Relaxed structures from a DFT study of Ni(CH2CHCH) adsorbed on Ni-terminated δ-Ni2Si(100) (axes b < a < c) precovered with 8.6 SiCl per nm²

They can include metastable forms and reference structures, such as a clean host or a free molecule. Learned potentials proposed many of the starting structures, and made any amorphous part.

A slab (C3Cl9H4Ni49Si33), relaxed in rev-vdW-DF2 with the first 32 atoms held:
98
Lattice="10.2355 0 0 -0.551 10.2207 0 0 0 25" pbc="T T F"
Ni 0.311 1.679 6
Ni 7.85 4.234 6
Ni 5.154 6.789 6
Ni 2.457 9.344 6
Ni 4.737 0.949 6.646
Ni 2.041 3.504 6.646
Ni 9.58 6.059 6.646
Ni 6.883 8.614 6.646
Si 9.008 0.055 6.872
Si 6.311 2.61 6.872
Si 3.615 5.165 6.872
Si 0.918 7.72 6.872
Si 2.542 1.332 7.232
Si -0.155 3.887 7.232
Si 7.384 6.443 7.232
Si 4.687 8.998 7.232
Ni 8.507 2.226 7.459
Ni 5.81 4.782 7.459
Ni 3.114 7.337 7.459
Ni 0.417 9.892 7.459
Ni 6.777 0.401 8.104
Ni 4.081 2.956 8.104
Ni 1.384 5.511 8.104
Ni 8.923 8.067 8.104
Ni 0.762 2.154 8.508
Ni 8.3 4.709 8.508
Ni 5.604 7.264 8.508
Ni 2.907 9.819 8.508
Ni 9.268 0.329 9.154
Ni 6.571 2.884 9.154
Ni 3.874 5.439 9.154
Ni 1.178 7.994 9.154
Si 9.83 6.321 9.303
Si 4.996 1.203 9.376
Si 2.293 3.764 9.379
Si 7.129 8.893 9.357
Si 8.758 2.526 9.701
Si 6.072 5.057 9.739
Si 0.712 10.152 9.693
Si 3.366 7.609 9.768
Ni 7.645 6.731 9.909
Ni 2.812 1.601 9.976
Ni 0.1 4.161 9.966
Ni 4.95 9.263 10.009
Ni 7.298 0.879 10.607
Ni 4.5 3.428 10.636
Ni 1.812 5.922 10.627
Ni 9.348 8.609 10.597
Ni 0.28 1.613 10.881
Ni 7.922 4.327 11.023
Ni 5.206 6.819 11.032
Ni 2.538 9.455 11.028
Ni 9.595 6.169 11.624
Si 6.441 2.724 11.698
Ni 1.955 3.365 11.687
Si 0.976 7.838 11.682
Ni 6.905 8.612 11.693
Ni 4.871 1.028 11.753
Si 9.04 0.064 11.948
Si 3.592 5.147 11.863
Si 7.367 6.423 12.194
Si 2.716 1.267 12.289
Si -0.184 4.055 12.262
Ni 3.054 7.313 12.31
Si 4.774 9.054 12.324
Ni 5.805 4.797 12.447
Ni 8.636 2.303 12.491
Ni 0.479 9.957 12.561
Ni 6.939 0.494 13.102
Ni 8.951 8.097 13.103
Si 0.502 1.854 13.182
Ni 3.95 3.109 13.27
Ni 1.57 5.231 13.319
C 3.821 8.494 13.782
Si 9.812 6.198 13.961
H 3.03 9.217 14.024
Ni 3.921 5.686 14.129
Si 5.143 1.423 14.15
Si 7.403 9.146 14.231
Si 7.529 2.266 14.437
H 6.122 6.869 14.434
Si 0.465 8.725 14.465
Si 5.728 3.933 14.559
Si 1.881 6.818 14.849
Si 2.629 3.891 14.883
C 4.167 7.683 14.934
C 5.264 6.816 15.106
Cl 0.889 2.319 15.253
Cl 8.733 5.306 15.495
H 3.676 7.978 15.875
Cl 4.461 0.64 15.958
H 5.494 6.495 16.119
Cl 7.12 8.828 16.258
Cl 8.2 1.865 16.357
Cl 0.147 9.537 16.354
Cl 5.878 4.104 16.653
Cl 1.635 6.653 16.928
Cl 2.796 3.722 16.953

A slab (C3Cl9H4Ni49Si33), relaxed in rev-vdW-DF2 with the first 32 atoms held:
98
Lattice="10.2355 0 0 -0.551 10.2207 0 0 0 25" pbc="T T F"
Ni 0.311 1.679 6
Ni 7.85 4.234 6
Ni 5.154 6.789 6
Ni 2.457 9.344 6
Ni 4.737 0.949 6.646
Ni 2.041 3.504 6.646
Ni 9.58 6.059 6.646
Ni 6.883 8.614 6.646
Si 9.008 0.055 6.872
Si 6.311 2.61 6.872
Si 3.615 5.165 6.872
Si 0.918 7.72 6.872
Si 2.542 1.332 7.232
Si -0.155 3.887 7.232
Si 7.384 6.443 7.232
Si 4.687 8.998 7.232
Ni 8.507 2.226 7.459
Ni 5.81 4.782 7.459
Ni 3.114 7.337 7.459
Ni 0.417 9.892 7.459
Ni 6.777 0.401 8.104
Ni 4.081 2.956 8.104
Ni 1.384 5.511 8.104
Ni 8.923 8.067 8.104
Ni 0.762 2.154 8.508
Ni 8.3 4.709 8.508
Ni 5.604 7.264 8.508
Ni 2.907 9.819 8.508
Ni 9.268 0.329 9.154
Ni 6.571 2.884 9.154
Ni 3.874 5.439 9.154
Ni 1.178 7.994 9.154
Si 4.992 1.208 9.28
Si 9.824 6.317 9.27
Si 7.124 8.882 9.287
Si 2.31 3.772 9.393
Si 8.779 2.51 9.75
Si 6.066 5.045 9.688
Si 0.686 10.182 9.7
Si 3.374 7.581 9.77
Ni 2.832 1.623 9.946
Ni 0.098 4.155 9.94
Ni 7.629 6.71 9.919
Ni 4.929 9.248 9.966
Ni 7.268 0.909 10.591
Ni 1.849 5.862 10.639
Ni 9.326 8.594 10.583
Ni 4.581 3.505 10.742
Ni 0.418 1.685 11.01
Ni 7.807 4.292 11.029
Ni 2.495 9.453 10.965
Ni 5.192 6.661 11.064
Ni 4.83 0.969 11.537
Ni 9.509 6.156 11.529
Ni 6.831 8.61 11.538
Si 0.957 7.761 11.613
Ni 2.149 3.459 11.713
Si 9.009 0.063 11.9
Si 6.37 2.597 11.973
Si 3.567 5.177 12.131
Si 0.004 4.066 12.238
Si 7.239 6.449 12.221
Ni 3.099 7.395 12.196
Si 2.649 1.202 12.251
Si 4.745 9.111 12.309
Ni 8.685 2.371 12.4
Ni 0.425 9.836 12.471
Ni 5.778 4.714 12.771
Ni 6.948 0.415 13.031
Ni 8.687 8.071 13.135
Ni 4.195 2.6 13.336
Ni 1.057 5.932 13.292
Si 0.32 1.587 13.528
Si 7.798 4.106 13.635
C 3.941 8.398 13.853
Si 0.506 8.109 14.054
Si 9.151 6.01 14.167
Ni 3.513 6.226 14.254
H 3.124 8.991 14.288
H 5.766 7.396 14.53
Si 7.641 9.501 14.543
Si 5.773 1.464 14.561
Si 2.218 2.623 14.584
Si 4.504 4.322 14.719
C 4.748 7.69 14.804
Si 1.897 4.908 15.081
Cl 9.616 0.705 15.51
Cl 7.414 2.945 15.555
C 4.205 7.207 15.994
Cl 1.003 8.538 16.016
Cl 8.75 5.988 16.232
Cl 5.214 0.635 16.363
H 3.283 7.626 16.396
Cl 7.13 8.774 16.431
Cl 2.23 1.678 16.453
H 4.834 6.651 16.685
Cl 4.832 4.069 16.766
Cl 1.526 5.137 17.102

A slab (C3Cl9H4Ni49Si33), relaxed in rev-vdW-DF2 with the first 32 atoms held:
98
Lattice="10.2355 0 0 -0.551 10.2207 0 0 0 25" pbc="T T F"
Ni 0.311 1.679 6
Ni 7.85 4.234 6
Ni 5.154 6.789 6
Ni 2.457 9.344 6
Ni 4.737 0.949 6.646
Ni 2.041 3.504 6.646
Ni 9.58 6.059 6.646
Ni 6.883 8.614 6.646
Si 9.008 0.055 6.872
Si 6.311 2.61 6.872
Si 3.615 5.165 6.872
Si 0.918 7.72 6.872
Si 2.542 1.332 7.232
Si -0.155 3.887 7.232
Si 7.384 6.443 7.232
Si 4.687 8.998 7.232
Ni 8.507 2.226 7.459
Ni 5.81 4.782 7.459
Ni 3.114 7.337 7.459
Ni 0.417 9.892 7.459
Ni 6.777 0.401 8.104
Ni 4.081 2.956 8.104
Ni 1.384 5.511 8.104
Ni 8.923 8.067 8.104
Ni 0.762 2.154 8.508
Ni 8.3 4.709 8.508
Ni 5.604 7.264 8.508
Ni 2.907 9.819 8.508
Ni 9.268 0.329 9.154
Ni 6.571 2.884 9.154
Ni 3.874 5.439 9.154
Ni 1.178 7.994 9.154
Si 2.295 3.76 9.222
Si 9.828 6.331 9.341
Si 7.133 8.892 9.331
Si 5.006 1.219 9.35
Si 8.782 2.476 9.715
Si 6.081 5.057 9.732
Si 3.361 7.651 9.703
Si 0.667 10.168 9.7
Ni 2.799 1.57 9.924
Ni 0.099 4.156 9.904
Ni 7.656 6.721 9.963
Ni 4.937 9.291 9.981
Ni 4.523 3.406 10.57
Ni 1.863 5.971 10.568
Ni 7.345 0.863 10.715
Ni 9.311 8.698 10.684
Ni 7.902 4.177 11.034
Ni 5.077 6.809 10.972
Ni 0.24 1.553 11.115
Ni 2.415 9.377 11.168
Ni 2.064 3.458 11.439
Ni 4.744 0.975 11.637
Si 0.847 7.697 11.611
Ni 6.855 8.628 11.568
Ni 9.533 5.979 11.67
Si 6.369 2.599 11.829
Si 3.622 5.158 11.913
Si 2.489 1.328 12.196
Si -0.152 3.801 12.152
Si 7.3 6.423 12.24
Ni 5.783 4.762 12.278
Si 4.711 9.037 12.287
Si 8.301 10.186 12.31
Ni 3.066 7.318 12.542
Ni 8.614 2.206 12.759
Ni 0.323 9.939 12.788
Ni 1.541 5.214 13.013
Ni 3.945 2.973 13.126
Ni 8.78 7.963 13.129
Ni 6.616 0.584 13.371
Ni 5.47 7.185 13.363
Si 2.186 9.055 13.583
Si 0.301 1.687 13.921
Si -0.274 6.131 13.931
Si 1.993 3.35 14.196
C 7.269 7.382 14.293
Si 5.664 4.107 14.35
Si 2.03 6.8 14.516
Si 4.974 1.634 14.582
Si 7.42 2.528 14.59
Si 0.069 8.432 14.683
H 7.417 6.452 14.853
C 6.371 8.254 14.946
C 6.514 9.709 15.047
H 7.573 9.98 15.17
Cl 3.064 9.949 15.28
Cl 9.19 5.091 15.551
H 5.808 7.808 15.783
Cl 0.27 0.965 15.899
H 5.953 10.094 15.906
Cl 5.405 5.142 16.124
Cl 2.07 3.629 16.259
Cl 2.677 6.836 16.467
Cl 7.907 2.394 16.602
Cl 4.829 1.878 16.692
Cl -0.379 8.258 16.704

A slab (C3Cl9H4Ni49Si33), relaxed in rev-vdW-DF2 with the first 32 atoms held:
98
Lattice="10.2355 0 0 -0.551 10.2207 0 0 0 25" pbc="T T F"
Ni 0.311 1.679 6
Ni 7.85 4.234 6
Ni 5.154 6.789 6
Ni 2.457 9.344 6
Ni 4.737 0.949 6.646
Ni 2.041 3.504 6.646
Ni 9.58 6.059 6.646
Ni 6.883 8.614 6.646
Si 9.008 0.055 6.872
Si 6.311 2.61 6.872
Si 3.615 5.165 6.872
Si 0.918 7.72 6.872
Si 2.542 1.332 7.232
Si -0.155 3.887 7.232
Si 7.384 6.443 7.232
Si 4.687 8.998 7.232
Ni 8.507 2.226 7.459
Ni 5.81 4.782 7.459
Ni 3.114 7.337 7.459
Ni 0.417 9.892 7.459
Ni 6.777 0.401 8.104
Ni 4.081 2.956 8.104
Ni 1.384 5.511 8.104
Ni 8.923 8.067 8.104
Ni 0.762 2.154 8.508
Ni 8.3 4.709 8.508
Ni 5.604 7.264 8.508
Ni 2.907 9.819 8.508
Ni 9.268 0.329 9.154
Ni 6.571 2.884 9.154
Ni 3.874 5.439 9.154
Ni 1.178 7.994 9.154
Si 9.829 6.321 9.304
Si 4.995 1.203 9.375
Si 2.293 3.764 9.378
Si 7.129 8.893 9.357
Si 8.758 2.527 9.701
Si 6.072 5.057 9.738
Si 0.712 10.152 9.693
Si 3.366 7.609 9.768
Ni 7.645 6.731 9.91
Ni 2.812 1.602 9.976
Ni 0.099 4.162 9.966
Ni 4.95 9.263 10.009
Ni 7.298 0.88 10.607
Ni 4.5 3.428 10.636
Ni 1.812 5.922 10.626
Ni 9.349 8.609 10.597
Ni 0.281 1.613 10.881
Ni 7.922 4.327 11.024
Ni 5.207 6.82 11.031
Ni 2.538 9.456 11.028
Ni 9.595 6.169 11.625
Si 6.441 2.725 11.699
Ni 1.955 3.366 11.687
Si 0.976 7.839 11.682
Ni 6.906 8.612 11.693
Ni 4.871 1.029 11.753
Si 9.041 0.064 11.948
Si 3.592 5.147 11.863
Si 7.367 6.424 12.195
Si 2.715 1.268 12.288
Si -0.185 4.056 12.262
Ni 3.055 7.314 12.307
Si 4.775 9.055 12.324
Ni 5.804 4.798 12.448
Ni 8.636 2.303 12.49
Ni 0.48 9.958 12.563
Ni 6.939 0.495 13.102
Ni 8.951 8.098 13.104
Si 0.502 1.855 13.182
Ni 3.95 3.11 13.27
Ni 1.568 5.232 13.318
C 3.818 8.497 13.78
Si 9.812 6.199 13.962
H 3.026 9.219 14.018
Si 5.143 1.422 14.149
Ni 3.918 5.688 14.129
Si 7.404 9.146 14.232
Si 7.529 2.267 14.437
H 6.118 6.873 14.433
Si 0.466 8.726 14.467
Si 5.727 3.934 14.559
Si 2.628 3.891 14.882
Si 1.881 6.818 14.85
C 4.162 7.686 14.932
C 5.26 6.819 15.104
Cl 0.89 2.32 15.252
Cl 8.734 5.306 15.497
H 3.672 7.984 15.873
Cl 4.461 0.641 15.957
H 5.489 6.499 16.118
Cl 7.121 8.828 16.259
Cl 8.2 1.866 16.356
Cl 0.147 9.54 16.355
Cl 5.878 4.107 16.652
Cl 1.634 6.654 16.929
Cl 2.796 3.722 16.952

A slab (Cl9Ni48Si33), relaxed in rev-vdW-DF2 with the first 32 atoms held:
90
Lattice="10.2355 0 0 -0.551 10.2207 0 0 0 25" pbc="T T F"
Ni 0.311 1.679 6
Ni 7.85 4.234 6
Ni 5.154 6.789 6
Ni 2.457 9.344 6
Ni 4.737 0.949 6.646
Ni 2.041 3.504 6.646
Ni 9.58 6.059 6.646
Ni 6.883 8.614 6.646
Si 9.008 0.055 6.872
Si 6.311 2.61 6.872
Si 3.615 5.165 6.872
Si 0.918 7.72 6.872
Si 2.542 1.332 7.232
Si -0.155 3.887 7.232
Si 7.384 6.443 7.232
Si 4.687 8.998 7.232
Ni 8.507 2.226 7.459
Ni 5.81 4.782 7.459
Ni 3.114 7.337 7.459
Ni 0.417 9.892 7.459
Ni 6.777 0.401 8.104
Ni 4.081 2.956 8.104
Ni 1.384 5.511 8.104
Ni 8.923 8.067 8.104
Ni 0.762 2.154 8.508
Ni 8.3 4.709 8.508
Ni 5.604 7.264 8.508
Ni 2.907 9.819 8.508
Ni 9.268 0.329 9.154
Ni 6.571 2.884 9.154
Ni 3.874 5.439 9.154
Ni 1.178 7.994 9.154
Si 9.813 6.311 9.224
Si 4.993 1.214 9.284
Si 7.13 8.886 9.295
Si 2.317 3.761 9.432
Si 6.039 5.052 9.727
Si 0.681 10.183 9.711
Si 8.77 2.491 9.752
Si 3.369 7.581 9.764
Ni 0.09 4.144 9.908
Ni 7.607 6.702 9.918
Ni 4.939 9.246 9.93
Ni 2.828 1.615 9.974
Ni 7.287 0.866 10.605
Ni 1.866 5.845 10.616
Ni 9.282 8.615 10.563
Ni 4.555 3.494 10.735
Ni 0.397 1.693 11.017
Ni 7.784 4.238 11.045
Ni 2.487 9.41 10.996
Ni 5.094 6.726 11.18
Ni 9.507 6.074 11.45
Ni 4.805 0.903 11.514
Si 0.895 7.716 11.492
Ni 6.853 8.582 11.54
Ni 2.142 3.468 11.794
Si 6.329 2.532 11.977
Si 8.973 0.006 12.068
Si 3.564 5.225 12.138
Si -0.066 3.983 12.2
Si 7.271 6.422 12.213
Si 4.649 8.942 12.246
Si 2.653 1.198 12.28
Ni 8.613 2.3 12.43
Ni 2.937 7.407 12.412
Ni 0.421 9.794 12.447
Ni 5.79 4.7 12.709
Ni 6.792 0.302 13.011
Ni 8.852 7.958 13.054
Ni 1.099 5.792 13.163
Si 0.374 1.611 13.429
Ni 4.27 2.559 13.365
Si 7.798 4.116 13.66
Si 0.904 8.024 13.921
Si 9.261 5.976 14.176
Si 7.316 9.059 14.392
Si 5.802 1.427 14.639
Si 2.253 2.586 14.611
Si 4.53 4.476 14.603
Si 2.186 4.932 14.899
Cl 5.957 7.781 15.349
Cl 7.553 2.819 15.526
Cl 1.66 8.625 15.733
Cl 8.397 9.906 15.979
Cl 8.996 6.117 16.241
Cl 5.311 0.659 16.483
Cl 2.165 1.713 16.5
Cl 5.229 4.674 16.545
Cl 1.915 5.413 16.893
